Simulation summary

1. individual Ca atom on a free-standing 1H-TaS2 monolayer in which O occupies one S site of the upper S plane, relaxed adsorption configuration, approached from below: rev-vdW-DF2 (remark: the same calculation in r2SCAN+rVV10 missed its lab check) z coordinate relative to the sheet's mid-plane -3.19 Å
2. one Ca atom on free-standing monolayer 1T-TiS2 with one S vacancy in the upper face, where it lands from above: r2SCAN+rVV10 (remark: this method missed its lab check) z coordinate relative to the sheet's mid-plane 2.33 Å
3. individual Ga atom on a free-standing 1H-TaS2 monolayer in which O occupies one S site of the upper S plane, relaxed adsorption configuration, approached from below: rev-vdW-DF2 (remark: the same calculation in r2SCAN+rVV10 missed its lab check) z coordinate relative to the sheet's mid-plane -3.51 Å
4. atomic nitrogen (one atom) on freestanding 1L 1H-WS2 with one vacancy in the top S sublayer, incident from below, resting where it lands: r2SCAN+rVV10 signed height above the sheet's mid-plane -3.12 Å, net Bader charge of nitrogen -0.94 e, magnetic moment on N within the projector augmented-wave sphere 0.55 Bohr magnetons, shortest guest–sheet N–S distance 1.54 Å, largest atomic shift in the 2D host lattice 0.08 Å, total spin magnetic moment 1 Bohr magnetons
5. one gallium atom on free-standing monolayer 1H-MoSe2 with a vacancy of one molybdenum and three of its selenium neighbours (cut from the upper face), most stable binding configuration: r2SCAN+rVV10 z coordinate relative to the sheet's mid-plane 0.10 Å, net Bader charge of Ga 0.52 e, Hirshfeld spin moment of Ga 0.03 Bohr magnetons, total magnetic moment 1 Bohr magnetons, shortest Ga–Se interatomic distance 2.47 Å, shortest Ga–Mo interatomic distance 2.68 Å
6. single Zr atom on free-standing ML 1H-WS2 with an in-plane S divacancy, both vacancies in the top face at adjacent sites, relaxed adsorption geometry, approach from above: r2SCAN+rVV10 (remark: this method missed its lab check) z coordinate relative to the sheet's mid-plane 2.05 Å
7. InSe monolayer, free-standing, with one top-side Se point vacancy and one Sc atom, relaxed adsorption geometry, approach from above: r2SCAN+rVV10 (remark: this method missed its lab check) z coordinate relative to the sheet's mid-plane 3.16 Å
8. individual V atom on a free-standing 1H-MoSe2 monolayer in which O occupies one Se site of the upper Se plane, most stable binding configuration: r2SCAN+rVV10 (remark: a lower state that displaces an atom of the sheet isn't counted) z coordinate relative to the sheet's mid-plane 2.05 Å, net Bader charge of V 1.18 e, Hirshfeld spin moment of V 2.20 Bohr magnetons, total magnetic moment 3 Bohr magnetons, shortest V–O interatomic distance 1.77 Å, shortest V–Mo interatomic distance 2.50 Å